Simulation summary

Crystal; Symmetry; Case; Theory; Remark; Result
GaCl3 adsorbed on amorphous InGaZnO4 with 6.9 OH per nm²; -; coverage 0.86 per nm², intact; rev-vdW-DF2//r2SCAN+rVV10; "not checked against measurements; one small patch, and a learned potential made the glass; counts from the monomer, though the vapour can be largely dimers; the surface is metastable, as it has a lower form; at best metastable, as a reacted form is lower in r2SCAN+rVV10"; adsorption energy (negative if bound) -1.87 eV
Mo; Im-3m; jump of one solute Sb atom into a neighboring Mo vacancy, 2.73 Å jump with fractional vector 0.5, 0.5, 0.5; DFT (PBEsol); not checked against measurements; migration energy Em 0.54 eV
Ru(0001), with a full layer of H in fcc hollows; -; N atom (bonded to O, and to 3 Ru of the surface) of intact adsorbed NO, coverage 0.99 per nm²; r2SCAN ΔSCF on r2SCAN+rVV10 geometries; a bond of the surface opens; N 1s XPS peak position on a Fermi-referenced binding-energy scale calibrated with one measured line 399.91 eV
anatase TiO₂; I4₁/amd, no. 141; Al in an interstitial position (Alᵢ), chemical potentials referenced to the elemental phases; r2SCAN with HSE06 band edges; "a lower state may be missing; not checked against measurements"; "ΔHf (EF = E_VBM + Eg/2) -6.94 eV; stable charge state q at midgap EF 3 e"
single interstitial Cu atom in a-SiBCN:H with 8% H; -; charge -1, Fermi level at the gap centre, ⟨lowest-energy site⟩ averaged over the simulation cells; r2SCAN meta-GGA; "not checked against measurements; the glass is a bond-switching model; the guest binds to a flaw of the glass in some cells; the glass settled further in some cells"; "E_sol (ref. bulk Cu) 0.03 eV; insertion energy relative to an isolated Cu atom -3.86 eV"
polar orthorhombic (Pca21) Hf₀.₅Zr₀.₅O₂ with Ge on 6.25% of the cation sites; -; film orientation (001), biaxial strain 0%, alloy model: one Hf₁₅Zr₁₅Ge₂O₆₄ SQS, domain state: single, tensor axes: 1 = long axis, 3 = P direction from the fluorite reference; r2SCAN meta-GGA; not checked against measurements; out-of-plane d33,f of a substrate-clamped film -4.58 pm/V
Si dangling bond (back-bonded to two Ge and one Si) near the HfO₂/SiO₂/Si₀.₇₅Ge₀.₂₅(001) interface with Si₀.₇₅Ge₀.₂₅ strained to Si; -; 0.6 Å into the Si0.75Ge0.25 from interface 4, the lower (001) face of Si0.75Ge0.25 against SiO2, total charge 0, reaction: Si• + HF → Si-F + H; r2SCAN meta-GGA; "one path at one site in one model; a route with other bond changes is lower; the released atom ends up bonded, not free; only H's modes are counted; not checked against measurements"; "ZPE correction to Ea,fwd with ordinary hydrogen (protium) -0.240 eV; zero-point vibrational energy (ZPVE) correction to the forward barrier height, deuterium case -0.170 eV; zero-point vibrational energy correction to the reverse activation barrier, ordinary hydrogen (¹H) -0.110 eV; zero-point contribution to the barrier of the back reaction with deuterium -0.078 eV; ΔE_ZPE (reaction, H) -0.130 eV; reaction-energy shift from zero-point motion for ²H -0.092 eV"
gas-phase reaction ZrCp2(OiPr)2 → ZrCp2(OiPr) + OiPr; -; -; PBE0-D3(BJ); not checked against measurements; "DH_298 (bond dissociation enthalpy) 383.3 kJ mol⁻¹; reaction entropy ΔSr (298 K, 1 bar) 210 J/(mol K)"
SiH₃⁻ + VCl₃ fragmentation channel in DEA to gaseous V(SiH₃)Cl₃; -; -; CCSD(T)//ωB97X-D3(BJ); "not checked against measurements; some of this molecule's thresholds have a large triples correction"; thermodynamic energy threshold E_thr at 0 K 0.18 eV
interstitial O in a stack of monoclinic HfO₂(001) sandwiched between TiN(111) electrodes; -; 0.9 Å from the outermost atomic plane of the electrode at interface 1, 6.3×10¹³ cm⁻²; DFT (PBEsol); one site in one model; "defect-induced gain in Bader electrons of the electrode -0.79; net atomic charge of O from Bader analysis -1.30 e"
amorphous In-Ga-Zn oxide (In:Ga:Zn = 1:1:2); -; "O atom (bonded to 1 In and 3 Zn; 3.97 Å from the defect) at interstitial H (charge -1; as H on metal; nearest metals In at 1.8 Å, In at 1.9 Å, Zn at 2.2 Å, Zn at 2.9 Å and Zn at 3.2 Å)"; LAK on r2SCAN geometries; "such values missed their lab check; a learned potential made the glass; usually not the lowest form at this charge; includes a lasting rearrangement of the glass"; ¹⁷O C_Q 4.02 MHz
perovskite SrZrO₃ with 4 Sr replaced by Ca in a supercell of 8 formula units; -; one special quasirandom structure relaxed to zero stress, space group Pm, pseudocubic a ≤ b ≤ c; DFT-LDA; not checked against measurements; "unit cell parameter a 3.999 Å; lattice constant b 4.006 Å; c-axis lattice constant 4.017 Å; formula-unit volume 64.35 Å³"